{"formula": "a-Ge-Se-S-Sb (27 at.% Se, 22 at.% S and 12 at.% Sb, balance Ge)", "xc": "r2SCAN+rVV10", "remark": "a learned potential made the glass; its conductivities tend to be high", "minimum thermal conductivity κ_min at 300 K from the Cahill model [W/(m K)]": 0.38, "high-T Cahill-Watson-Pohl minimum thermal conductivity [W/(m K)]": 0.39, "longitudinal sound speed c_L [km/s]": 2.90, "transverse sound velocity [km/s]": 1.64}